{"compound": "C2H5* ⟶ CH3CH* + H* at the Al-terminated (110) facet of γ-phase TiAl", "method": "harmonic transition-state theory on optB88-vdW//rev-vdW-DF2", "remark": "the same calculation in rev-vdW-DF2 missed its lab check on barriers", "log10 of the forward rate constant in s⁻¹ (200 °C)": 4.9, "log10 of the forward rate constant in s⁻¹ (300 °C)": 6.2, "log10 of the forward rate constant in s⁻¹ (400 °C)": 7.1, "log10 of the backward rate constant in s⁻¹ (300 °C, per site at unit coverages)": 2.2}
{"compound": "Ga vacancy with added 3 H near the interface of amorphous Al2O3 on amorphous InGaZnO4", "system": "a-InGaZnO4 side of interface 1, d = 0.4 Å", "method": "HSE06", "remark": "one site in one model; this method missed its lab check", "isotropic O-17 hyperfine coupling of the atom with the most spin (charge state +4) [MHz]": -41.1}
{"compound": "cubic TaC", "space_group": "No. 225", "system": "slip by 1/2[1-10] on the (110) plane", "method": "LDA on r2SCAN geometries", "remark": "not checked against measurements", "unstable stacking fault energy (relaxed only along the normal) [mJ/m²]": 1855}
{"compound": "non-crystalline In–Ga–Zn oxide with [In]:[Ga]:[Zn] = 1:3:2", "system": "H atom (of a hydroxyl; nearest O at 0.975 and 2.14 Å; its O has Ga at 1.90 Å (which has 4 O), Zn at 2.00 Å (4 O)) at an O vacancy holding two H (charge +2; as one H on metal and a hydroxyl; the missing O was bonded to 2 Ga and 1 Zn; nearest metals Ga at 1.9 Å, Ga at 2.0 Å, Zn at 2.9 Å, Ga at 3.3 Å and Ga at 3.3 Å)", "method": "HSE06 on r2SCAN geometries", "remark": "such values missed their lab check, which had only other elements; a learned potential made the glass", "quadrupole coupling C_Q of ²H [MHz]": 0.268, "field-gradient asymmetry η": 0.07}
{"compound": "SiMe3F adsorbed on Si(100)-(2×1), with one Cl on each dimer atom", "system": "molecular adsorption, coverage 0.85 nm⁻²", "method": "HSE06-D3//r2SCAN+rVV10", "remark": "not checked against measurements", "adsorption energy (negative if bound) [eV]": -0.31}
{"compound": "second transition state in the aqueous cleavage of the Si-N bond of Si(OH)3-NH2 (a cluster model of silicon nitride) by acid hydrolysis with H3O⁺", "system": "no further explicit waters, etchant at 1 mol/L, associative path; at this point: Si-N breaks and H transfer", "method": "B3LYP-D4/C-PCM", "Si-N distance (bond to the leaving group) [Å]": 2.931, "magnitude of the imaginary frequency [cm-1]": 193}
{"compound": "reorganized form of the bare monoclinic HfO2 (001) facet after removal of 0.9 O/nm² and addition of 2 Br in place of each", "system": "reaction O(surface) + Br2(g) → 2 Br(surface) + 1/2 O2(g), simulation cell with a 1.05 nm² cross-section parallel to the surface", "method": "rev-vdW-DF2//r2SCAN+rVV10", "remark": "not checked against measurements", "mean reaction energy (from zero up to this coverage) [eV]": -1.20}
{"compound": "gaseous Sn(SH)4", "system": "name: tetrakis(sulfanyl)tin", "method": "binary-encounter-Bethe (BEB) theory on Hartree-Fock orbitals with an ωB97M-V threshold", "remark": "not checked against measurements", "total electron-impact ionization cross section at 70 eV [Å²]": 18.7, "total electron-impact ionization cross section at 100 eV [Å²]": 17.5, "total electron-impact ionization cross section at 200 eV [Å²]": 13.0, "total electron-impact ionization cross section at 500 eV [Å²]": 7.21, "total electron-impact ionization cross section at 1000 eV [Å²]": 4.27}
{"compound": "amorphous Al2O3 surface with an OH density of 7.2 nm⁻²", "system": "MoO2Cl2 adsorbed on a full inhibitor layer of pyrrole (bound by pyrrole + OH* → C4H4N* + H2O; 2.7 per nm²), cell footprint 1.11 nm²", "method": "rev-vdW-DF2//r2SCAN+rVV10", "remark": "not checked against measurements; one patch of a glass that a learned potential made; the slab has a lower form", "molecular adsorption energy (negative if bound) [eV]": -0.97}
{"compound": "rhombohedral GaInZnO4", "space_group": "No. 160", "system": "hafnium substituting for indium (Hf(In)), atoms exchanged with reservoirs of the pure elements", "method": "rev-vdW-DF2 with HSE06 band edges", "remark": "not checked against measurements", "formation energy with Fermi level in mid gap [eV]": -5.98, "most stable charge with Fermi level in mid gap [e]": 1}
{"compound": "B19 RhMo", "method": "r2SCAN", "remark": "not checked against measurements; the lattice has imaginary phonons at 295 K in one or more functionals", "share of the Fermi surface area (open sheets) [%]": 56, "share of the Fermi surface area (closed hole pockets) [%]": 44}
{"compound": "Cu2O(100) with 5.6 bridging OH per nm² (a model of copper's native oxide)", "system": "reaction [C4H9O3P]H* + MoCl5 → [C4H9O3P]MoCl4* + HCl at a full inhibitor layer of butylphosphonic acid (bound by BuPO3H2 + OH* → PC4H10O3* + H2O; 5.6 per nm²), 1.43 nm² cell, gas at 10 Pa", "method": "transition-state theory on optB88-vdW//r2SCAN+rVV10", "remark": "not checked against measurements; from a constrained structure, not a true saddle; the adsorbed precursor is ionized, so this holds only at about one per cell; with estimated vibrations", "Arrhenius activation energy of the reaction from the adsorbed state (400 °C) [eV]": 5.05, "log10 of the rate constant of the reaction from the adsorbed state in s⁻¹ (400 °C)": -24.7}
{"compound": "gas-phase dissociative ionization e⁻ + Ga(EtCp)Me2 → Ga(EtCp)Me⁺ + CH3 + 2 e⁻", "method": "PBE0-D3(BJ)//ωB97X-D3(BJ)", "remark": "not checked against measurements", "thermochemical threshold energy at 0 K [eV]": 8.25}
{"compound": "vacuum-separated Hf0.5Zr0.5O2 (100) slab containing 6 cation planes and constructed from the non-centrosymmetric orthorhombic structure (space group Pca2_1)", "system": "spontaneous polarization along c, Hf/Zr/Hf/Zr plane sequence, top and bottom surfaces each with 1 H2O added per 26 Å²", "method": "r2SCAN on r2SCAN+rVV10 geometries", "remark": "not checked against measurements", "energy relative to the bulk monoclinic (P21/c) phase and free H2O at 0 K [meV per cation]": 162.9, "energy of the crystal that it was cut from relative to the bulk monoclinic (P21/c) phase [meV per cation]": 54.6}
{"compound": "gas-phase reaction NbF5(PH3) → NbF5 + PH3", "method": "PBE0-D3(BJ)", "Nb-P distance to the leaving ligand in the reactant [Å]": 2.816, "total Wiberg-Mayer bond order to the leaving ligand": 0.36, "relaxed force constant of the bond that breaks [N/m]": 54, "Bader charge on the leaving ligand in the reactant [e]": 0.16, "electronic dissociation energy to unrelaxed fragments [kJ/mol]": 87}
{"compound": "the reaction TaI5* + AlH2* → TaI4* + AlH2I* on Al-terminated Al3Ta(110)", "method": "optB88-vdW//rev-vdW-DF2", "remark": "the same calculation in rev-vdW-DF2 missed its lab check; a lower minimum lies just before the saddle; further bonds break past the saddle", "activation barrier from the separately adsorbed reactants [eV]": 0.04}
{"compound": "reaction Ta((CH3)3CN)(N(CH3)2)2(NH2)* + H* → Ta((CH3)3CN)(N(CH3)2)(NH2)* + HN(CH3)2* on N-terminated ε-TaN(10-11)", "method": "RPBE//rev-vdW-DF2", "remark": "this method puts whole depositions too far uphill", "reaction energy (each species adsorbed separately) [eV]": -1.42}
{"compound": "RuAl", "space_group": "Pm-3m", "system": "randomly placed Mo atoms on Al sites, 11.8 per 100 lattice sites, or 24% of the Al sites", "method": "r2SCAN on PBEsol geometries", "rough share of the projected density of states at the Fermi level (on Ru) [%]": 86, "rough share of the projected density of states at the Fermi level (on Al) [%]": 1, "rough share of the projected density of states at the Fermi level (on Mo) [%]": 14}
{"compound": "the reaction Al(Me-amd)I* → Al(Me-amd)* + I* on Al/Ni-terminated NiAl(110)", "system": "Me-amd: N,N'-dimethylacetamidinate", "method": "rev-vdW-DF2", "remark": "the saddle has no imaginary mode on a rigid slab", "Al-I distance in the transition state (breaking bond) [Å]": 3.26, "net Bader charge on the adsorbate in the transition state [e]": 0.38, "zero-point correction to the forward barrier [eV]": -0.02}
{"compound": "zinc blende SiGe", "system": "complex formed by the hydrogen interstitial and boron substituting for germanium (H(i)–B(Ge)), an ordered alloy, charge -1, spin 1/2, about C3v symmetry, nucleus: Si with 1 H at 1.75 Å and 3 Ge at 2.37 Å, with the most spin", "method": "PBEsol on HSE06 geometries", "remark": "this charge is never the stable one; probably depends on the cell's size; the isotropic part lacks core polarization", "isotropic ²⁹Si hyperfine coupling a [MHz]": -99.2, "axial ²⁹Si hyperfine coupling b (A∥ = a + 2b) [MHz]": -21.2}
{"compound": "CaF2", "space_group": "Fm-3m", "system": "fluorite-type structure", "method": "PBEsol", "lattice constant a [Å]": 5.418, "experiment": "a = 5.46 Å (cubic)"}
{"compound": "TiN(111), with a full layer of O in the places of the next N, and H on one O in three", "system": "reaction O-H* + HfCp2Cl2 → O-Hf(C5H5)2Cl* + HCl (HfCp2Cl2 = dichlorobis(cyclopentadienyl)hafnium), 0.93 nm² cell", "method": "r2SCAN+rVV10", "length of the new Hf-O bond in the product [Å]": 2.13}
{"compound": "gaseous SiF3(NHMe)", "system": "name: trifluoro(methylamino)silane", "method": "CCSD(T)//ωB97X-D3(BJ)", "remark": "not checked against measurements", "vertical ionization energy [eV]": 10.41, "adiabatic ionization energy [eV]": 9.70}
{"compound": "alpha-quartz SiO2", "system": "complex formed by interstitial oxygen and carbon substituting for silicon (O(i)–C(Si)), charge +1, spin 1/2, about C1 symmetry, nucleus: Si with 4 O at 1.61 to 1.62 Å, 2.97 Å from the atom with the most spin", "method": "HSE06", "remark": "the isotropic part lacks core polarization", "principal ²⁹Si hyperfine value (smallest in size) [MHz]": -0.64, "principal ²⁹Si hyperfine value (middle in size) [MHz]": 0.81, "principal ²⁹Si hyperfine value (largest in size) [MHz]": 0.83}
{"compound": "B atom at the [1-100]-axis symmetric tilt grain boundary on the (11-23) plane of hcp Ru", "system": "most stable interstitial segregation site, A = 0.83 nm² per solute atom", "method": "r2SCAN", "remark": "this method missed its lab check", "segregation energy from an interstitial site in bulk Ru (negative if bound) [eV]": -2.09}
{"compound": "orthorhombic IrSi", "space_group": "No. 62", "system": "isolated [100] nanowire with a diameter of 0.44 nm, made, 6-atom Ir3Si3 repeat unit", "method": "PBEsol on rescaled r2SCAN geometries", "remark": "partly reconstructed from the ideal cut", "density of states at the Fermi level [states/(eV atom)]": 0.526}
{"compound": "a single Rh adatom at an A step (with a square microfacet) of Ir(111)", "method": "transition-state theory on r2SCAN+rVV10", "remark": "this method missed its lab check on barriers; the prefactor is assumed, and may be tenfold off", "rate per path of descending the step by exchange (25 °C) [s⁻¹]": 0.54, "rate per path of descending the step by exchange (100 °C) [s⁻¹]": 190, "rate per path of descending the step by exchange (250 °C) [s⁻¹]": 160000, "rate per path of descending the step by exchange (400 °C) [s⁻¹]": 6.4e+06}
{"compound": "non-crystalline In–Ga–Zn oxide with [In]:[Ga]:[Zn] = 1:4:1", "system": "O atom (bonded to 2 Ga and 1 Zn; 3.28 Å from the defect) (the lower in coupling of 2 such) at interstitial H (charge -1; as a hydroxyl; nearest metals Ga at 2.4 Å, Zn at 2.5 Å, Zn at 2.5 Å, Ga at 2.8 Å and In at 3.0 Å)", "method": "LAK on r2SCAN geometries", "remark": "such values missed their lab check; a learned potential made the glass; it may ionize in a larger cell; metals trap two of the electrons, and in HSE06 such forms are almost never as stable as charge +1; the sign means little, as η is near 1", "quadrupole coupling C_Q of ¹⁷O [MHz]": -4.23}
{"compound": "amorphous Ta2O5", "system": "reaction Ta-O + NH3 → Ta-NH2 + H-O of one molecule with one Ta-O bond, at one 2.02 Å bond picked as typical, with the attacked Ta bonded to 6 O, and the leaving O to 2 Ta at an angle of 167° to the bond", "method": "transition-state theory on r2SCAN+rVV10", "remark": "not checked against measurements; a learned potential made the glass; other bonds change too; the search is unsure in glasses with a metal; includes the molecule's move from another atom, where it may react more easily; rough, as the saddle's unstable mode wasn't resolved; the attacked bond doesn't fully break; a higher saddle may lie on the way; no tunnelling or back reaction", "log10 of the rate constant in s⁻¹ (once the molecule is beside the bond, 400 °C)": -6.8, "log10 of the rate constant in s⁻¹ (once the molecule is beside the bond, 900 °C)": 1.5}
{"compound": "SiHBr3 adsorbed on Si-terminated TaSi2(10-12)", "method": "optB88-vdW//rev-vdW-DF2", "remark": "the same calculation in rev-vdW-DF2 missed its lab check", "adsorption energy (negative if bound) [eV]": -0.62, "formation energy (against HBr(g), SiH4(g) and H2(g)) [eV]": -2.98}
{"compound": "gas-phase dissociation Si(OMe)3(OCH2CF3) → Si(OMe)2(OCH2CF3) + OCH3", "method": "B2GP-PLYP-D3(BJ)//ωB97X-D3(BJ)", "remark": "not checked against measurements", "bond dissociation energy at 0 K [eV]": 5.34}
{"compound": "adsorbed Rh(CH2CHCH2) on Rh(211)", "method": "rev-vdW-DF2", "net Bader charge on the adsorbate [e]": -0.11, "work function change on adsorption (one adsorbate per 1.07 nm²) [eV]": -0.61, "highest harmonic wavenumber of the adsorbate [cm-1]": 3066}